DFT results

2H-AlN, S incorporated on the N sublattice paired with Zr incorporated on the Al sublattice (SN–ZrAl), charge +1, spin 1/2, about Cs symmetry, nucleus: Al with 3 N at 1.85 to 1.86 Å and 1 S at 2.20 Å, 3.75 Å from the atom with the most spin, mean of 2 alike | HSE06 hybrid DFT (remark: the isotropic part lacks core polarization) | principal ²⁷Al hyperfine value (smallest in size) 5.61 MHz | principal ²⁷Al hyperfine value (middle in size) 6.00 MHz | principal ²⁷Al hyperfine value (largest in size) 8.49 MHz
α-Al2O3 (R-3c), C on O's site next to Ga on Al's site, charge +1, spin 1/2, about C1 symmetry, nucleus: Al with 6 O at 1.81 to 2.00 Å, 2.93 Å from the atom with the most spin | HSE06 hybrid DFT (remark: this charge is never the stable one; the isotropic part lacks core polarization) | principal ²⁷Al hyperfine value (smallest in size) 11.6 MHz | principal ²⁷Al hyperfine value (middle in size) 12.4 MHz | principal ²⁷Al hyperfine value (largest in size) 17.0 MHz